First-principles data

Ti(NH3)CpCl adsorbed on N/Ti-terminated TiN(100)
functional: rev-vdW-DF2
shortest bond from adsorbate Ti to surface N: 2.02 Å
shortest bond from adsorbate Ti to surface Ti: 2.94 Å
shortest bond from adsorbate Cl to surface Ti: 2.55 Å
longest Ti-C bond length within the adsorbate: 2.40 Å
longest C-C bond length within the adsorbate: 1.44 Å
Ti-Cl bond length within the adsorbate: 2.42 Å